r2SCAN+rVV10 gives RbLiUTe3 (Cmcm) a volume per atom of 34.1 A^3/atom.
r2SCAN predicts that AcUN3 (Pm-3m) has a volume per atom of 16.0 A^3/atom.
r2SCAN predicts that Na3O(OH) (Ima2) has a volume per atom of 13.8 A^3/atom.
r2SCAN predicts that Y2IrPd3Ge4 (P4mm) has a volume per atom of 18.2 A^3/atom.
r2SCAN predicts that LaTaSi (P4/nmm) has a volume per atom of 23.3 A^3/atom.
r2SCAN predicts that WAlSi (I4mm) has a volume per atom of 14.3 A^3/atom.
r2SCAN predicts that La2NiGa7 (P4mm) has a volume per atom of 19.4 A^3/atom.
r2SCAN+U predicts that Li3Fe4CrO8 (C2/m) has a volume per atom of 9.4 A^3/atom.
r2SCAN predicts that La8Ge5Se (I-4) has a volume per atom of 29.2 A^3/atom.
r2SCAN+rVV10 predicts that C11H20AuClN2 (C2/c) has a volume per atom of 9.4 A^3/atom.
r2SCAN gives SrAgAu (Pnma) a volume per atom of 24.9 A^3/atom.
r2SCAN predicts that SrAgGa3 (I-4m2) has a volume per atom of 21.1 A^3/atom.
r2SCAN+U+rVV10 predicts that TlWH2Cl8 (P-1) has a volume per atom of 23.0 A^3/atom.
r2SCAN predicts that Ti5FeRh6 (Immm) has a volume per atom of 14.4 A^3/atom.
r2SCAN+U predicts that AgCuFeO4 (C2/m) has a volume per atom of 11.7 A^3/atom.
r2SCAN gives TaPt6Al (P4/mmm) a volume per atom of 15.2 A^3/atom.